DFT results

Within ωB97M-V/SMD//B3LYP-D4 with 12 explicit outer waters, the uncharged aqueous species [Co(C<sub>2</sub>O<sub>4</sub>)(H<sub>2</sub>O)<sub>4</sub>] (octahedral, quartet, ligand bound by 2 carboxyl O; ligand, in any protonation state: oxalate) is found to have a total charge on the outer waters from IAO population analysis of 0.14 e.

Within r2SCAN+rVV10 on rescaled rev-vdW-DF2 geometries, the δ-Ni<sub>2</sub>Si(100) slab in which one Si atom 3.1 Å below the Ni-terminated surface is replaced by Ru (axes b < a < c) (remark: the same calculation in rev-vdW-DF2 missed its lab check on pure metals; the clean slab may be magnetic; a whole plane shifted sideways, so it may depend on the slab's size) is found to have a Ru_Si defect formation energy with chemical potentials from solid Ru and solid Si of 3.29 eV.

Within RPBE//rev-vdW-DF2, *Al(C₂H₅)₃ + *RuF₅ → *Al(C₂H₅)₃F + *RuF₄ on Al-terminated RuAl(100) (remark: this method puts whole depositions too far uphill) is found to have a surface reaction energy ΔE, each adsorbate in its own cell of -2.12 eV.

An O atom (bonded to 2 In and 2 Zn at 1.91 to 2.32 Å) in amorphous multicomponent oxide with In, Ga and Zn cations in a mole ratio of 5:1:6 (defect-free, quenched sample 4) was studied in r2SCAN with semicore states (remark: such values missed their lab check; a learned potential made the glass; the sign means little, as η is near 1), where its ¹⁷O quadrupole coupling constant (C_Q) equals 2.43 MHz.

Within GGA-PBEsol, a rutile TiO<sub>2</sub>/GeO<sub>2</sub> (001) superlattice (3 and 3 cation planes in turn, stress-free, space group Amm2, the ideal rutile cell's axes a ≤ b) (remark: not checked against measurements) is found to have a unit cell parameter a of 4.504 Å, a unit-cell edge length b of 4.504 Å, a c-axis length of 2.931 Å, a volume per f.u. of 29.73 Å3 and a maximum lattice angle deviation from 90° of 0.3 degrees.

Cl-atom loss on electron ionization of gaseous NbCl<sub>2</sub> (products: NbCl⁺ + Cl + 2 e⁻) was studied in PBE0-D3(BJ)//ωB97X-D3(BJ) (remark: not checked against measurements), where its minimum energy thermochemically required for the reaction at 0 K equals 12.21 eV.

An ordered monolayer of the carboxylic acid C5H10O2 (R-COOH → RCOO* + ½ H2, R = butyl) on pristine Co(0001) (5.44 molecules per nm², 2 per cell) was studied in r2SCAN+rVV10 on rev-vdW-DF2 geometries (remark: not checked against measurements), where its reaction energy per molecule relative to the uncoated surface and gas-phase molecules (negative = favorable) equals -1.33 eV and its φ (uncoated substrate) equals 5.11 eV.

the wet-etch step in which aqueous OH⁻ breaks the Si-Ge bond of the SiGe cluster model SiH(GeH<sub>3</sub>)(OH)-GeH<sub>3</sub> (3 further explicit waters, etchant at 1 mol/L, associative path) was studied in r2SCAN-D4/SMD//B3LYP-D4 (remark: this method missed its lab check; ωB97M-V's barriers for Ge and SiGe are far above those from measured etch rates), where its Δ‡G at 25 °C (greatest increase from the reactants or any preceding local minimum) equals 53.6 kJ mol⁻¹ and its log10 of the per-bond transition state theory rate in s⁻¹ at 25 °C in 1 M etchant equals 3.4.